Simulation summary

Calculations on CoPd (101̄1) in R3̄m (9.1 Å film) with r2SCAN meta-GGA yield an electronic DOS in a window of about ±0.2 eV centered on the Fermi energy of 0.907 states/eV per atom, a near-E_F spin polarization of -67.46 % and a highest spin moment of any atom of 2.124 μ_B.
Calculations on HfTaGe (001) in I4/mmm (14.6 Å film) with HSE06 hybrid DFT (remark: doubtful) yield an electron work function of 3.17 eV.